Simulation summary

1. Ti3PdIn2 in P4/mmm: r2SCAN size of the In NMR quadrupolar coupling C_Q 244 MHz, highest NQR transition frequency for In 40.6 MHz
2. MgPd₈In₂ in C2/m, No. 12: r2SCAN size of the In NMR quadrupolar coupling C_Q 87.7 MHz, highest NQR transition frequency for In 14.4 MHz
3. Cs₃AuHCl in P2₁/m, No. 11: r2SCAN+rVV10 size of the Cl NMR quadrupolar coupling C_Q 0.315 MHz, highest NQR transition frequency for Cl 0.162 MHz
4. Ba₂Pt₄GaSn₃ in P-4m2, No. 115: r2SCAN size of the Ga NMR quadrupolar coupling C_Q 1.63 MHz, highest NQR transition frequency for Ga 0.813 MHz
5. Y₃CuGa₃Ge₂ in P-62m, No. 189: r2SCAN size of the Ge NMR quadrupolar coupling C_Q 55.6 MHz, highest NQR transition frequency for Ge 9.27 MHz
6. Mo₂Cr₃B₂ in C2/m, No. 12: r2SCAN size of the B NMR quadrupolar coupling C_Q 0.210 MHz, highest NQR transition frequency for B 0.106 MHz
7. BaCuScTeS₂ in Cmcm, No. 63: r2SCAN+rVV10 size of the Cu NMR quadrupolar coupling C_Q 12.7 MHz, highest NQR transition frequency for Cu 6.67 MHz, principal component of the electric field gradient at the scandium site 1.21 ×10²¹ V/m², Sc-site field-gradient asymmetry parameter 0.89, size of the Sc NMR quadrupolar coupling C_Q 6.41 MHz, highest NQR transition frequency for Sc 1.26 MHz
8. Rb2TcOCl5 in I4mm: r2SCAN+rVV10 size of the Tc NMR quadrupolar coupling C_Q 54.6 MHz, highest NQR transition frequency for Tc 9.10 MHz, principal component of the electric field gradient at the oxygen site -6.41 ×10²¹ V/m², O-site field-gradient asymmetry parameter 0.00, size of the O NMR quadrupolar coupling C_Q 3.97 MHz, highest NQR transition frequency for O 1.19 MHz
9. K2Ti2Sn2O7 in P-3m1: r2SCAN size of the Ti NMR quadrupolar coupling C_Q 20.9 MHz, highest NQR transition frequency for Ti 4.49 MHz, principal component of the electric field gradient at the tin site -25.9 ×10²¹ V/m², Sn-site field-gradient asymmetry parameter 0.00
10. C₆H₅ClN₂O in P2₁/c, No. 14: r2SCAN+rVV10 size of the Cl NMR quadrupolar coupling C_Q 69.2 MHz, highest NQR transition frequency for Cl 34.8 MHz
11. MgZr₂Co₂ in P4/mbm, No. 127: r2SCAN size of the Zr NMR quadrupolar coupling C_Q 22.0 MHz, highest NQR transition frequency for Zr 6.46 MHz, principal component of the electric field gradient at the cobalt site 3.43 ×10²¹ V/m², Co-site field-gradient asymmetry parameter 0.03, size of the Co NMR quadrupolar coupling C_Q 34.9 MHz, highest NQR transition frequency for Co 7.47 MHz
12. Ca₈MgGa₂ in Immm, No. 71: r2SCAN size of the Ga NMR quadrupolar coupling C_Q 21.8 MHz, highest NQR transition frequency for Ga 11.0 MHz
13. La4ZrP5 in I4: r2SCAN+rVV10 size of the Zr NMR quadrupolar coupling C_Q 35.2 MHz, highest NQR transition frequency for Zr 10.6 MHz
14. TiAuAl in P63/mmc: r2SCAN size of the Al NMR quadrupolar coupling C_Q 12.0 MHz, highest NQR transition frequency for Al 3.60 MHz
15. V₂Pd₂C in R-3m, No. 166: r2SCAN size of the Pd NMR quadrupolar coupling C_Q 151 MHz, highest NQR transition frequency for Pd 45.4 MHz, principal component of the electric field gradient at the carbon site 0.41 ×10²¹ V/m², C-site field-gradient asymmetry parameter 0.00
16. BaSrYBiO6 in F-43m: r2SCAN size of the O NMR quadrupolar coupling C_Q 4.22 MHz, highest NQR transition frequency for O 1.25 MHz
17. MnCrO₄ in P2/c, No. 13: r2SCAN+U size of the Cr NMR quadrupolar coupling C_Q 21.2 MHz, highest NQR transition frequency for Cr 10.8 MHz
18. ordered Hf₂In₀.₅Al₀.₅C in P-3m1, No. 164: r2SCAN size of the Al NMR quadrupolar coupling C_Q 18.7 MHz, highest NQR transition frequency for Al 5.60 MHz
19. KLi2VS4 in Ama2: r2SCAN+rVV10 size of the V NMR quadrupolar coupling C_Q 1.66 MHz, highest NQR transition frequency for V 0.331 MHz
20. CaZrNbIr₂ in I-4m2, No. 119: r2SCAN size of the Zr NMR quadrupolar coupling C_Q 50.1 MHz, highest NQR transition frequency for Zr 15.0 MHz, principal component of the electric field gradient at the niobium site 8.35 ×10²¹ V/m², Nb-site field-gradient asymmetry parameter 0.00, size of the Nb NMR quadrupolar coupling C_Q 64.6 MHz, highest NQR transition frequency for Nb 10.8 MHz
21. KHC5O4S2 in P21/c: r2SCAN+rVV10 size of the H NMR quadrupolar coupling C_Q 0.063 MHz, highest NQR transition frequency for H 0.054 MHz
22. BaPtNpO₆ in P312, No. 149: r2SCAN size of the O NMR quadrupolar coupling C_Q 6.66 MHz, highest NQR transition frequency for O 1.94 MHz
23. Au4Zn2In in Cmcm: r2SCAN size of the In NMR quadrupolar coupling C_Q 357 MHz, highest NQR transition frequency for In 59.0 MHz
24. Cs2NaTlSb2 in Ibam: r2SCAN+rVV10 size of the Sb NMR quadrupolar coupling C_Q 374 MHz, highest NQR transition frequency for Sb 112 MHz
25. LaMg₂Pd₂Ga₂ in R-3m, No. 166: r2SCAN size of the Mg NMR quadrupolar coupling C_Q 0.503 MHz, highest NQR transition frequency for Mg 0.151 MHz, principal component of the electric field gradient at the palladium site 9.90 ×10²¹ V/m², Pd-site field-gradient asymmetry parameter 0.00, size of the Pd NMR quadrupolar coupling C_Q 158 MHz, highest NQR transition frequency for Pd 47.4 MHz
26. TlCaIO₆ in P-31c, No. 163: r2SCAN size of the O NMR quadrupolar coupling C_Q 8.43 MHz, highest NQR transition frequency for O 2.35 MHz
27. LuSc(BO₃)₂ in R-3, No. 148: r2SCAN size of the Sc NMR quadrupolar coupling C_Q 9.10 MHz, highest NQR transition frequency for Sc 1.95 MHz, principal component of the electric field gradient at the boron site 2.75 ×10²¹ V/m², B-site field-gradient asymmetry parameter 0.00, size of the B NMR quadrupolar coupling C_Q 2.70 MHz, highest NQR transition frequency for B 1.35 MHz
28. CoZn2Si in P63/mmc: r2SCAN size of the Zn NMR quadrupolar coupling C_Q 3.89 MHz, highest NQR transition frequency for Zn 1.17 MHz, principal component of the electric field gradient at the silicon site 7.16 ×10²¹ V/m², Si-site field-gradient asymmetry parameter 0.00
29. Sc₃Ni₂Ga in P4/mmm, No. 123: r2SCAN size of the Ga NMR quadrupolar coupling C_Q 15.6 MHz, highest NQR transition frequency for Ga 7.78 MHz
30. Ba₂LuUO₆ in I4/m, No. 87: r2SCAN+U size of the Lu NMR quadrupolar coupling C_Q 12.7 MHz, highest NQR transition frequency for Lu 2.71 MHz
31. ordered VW₂.₅Mo₀.₅ in Pbam, No. 55: r2SCAN size of the Mo NMR quadrupolar coupling C_Q 1.22 MHz, highest NQR transition frequency for Mo 0.345 MHz
32. BiNbO₄ in Cmc2₁, No. 36: r2SCAN size of the Nb NMR quadrupolar coupling C_Q 34.5 MHz, highest NQR transition frequency for Nb 5.68 MHz